Calculations on a complex of substitutional Zr on the Sc site and substitutional Al on the Sc site in cubic scandium oxide in Ia$\bar{3}$ (charge -1, on the Sc site with 6 O at 2.12 Å and the Sc site with 6 O at 2.08 to 2.16 Å) with r²SCAN (remark: such values missed their lab check, which had only other elements) yield a defect-induced change in the 2p binding energy of one scandium atom 5.5 Å from the center of the defect (initial-state model, relative to the perfect crystal) of -0.34 eV.